[r2SCAN-D4//ωB97X-D3(BJ)] gas-phase silylation reaction Sn(CH₃)₄ + SiH₄ → Sn(SiH₃)(CH₃)₃ + CH₄ (remark: not checked against measurements): ΔrH(298 K) = -45.9 kJ mol⁻¹